DFT results

* trigonal K$_2$La$_2$SSe$_3$ (P3m1): HSE06 theoretical lowest direct band-gap energy E$_{dir}$ 3.481 eV
* Al5P4As (Imm2): GFN1-xTB (tight binding) Θ$_D$ (elastic) 448.5 K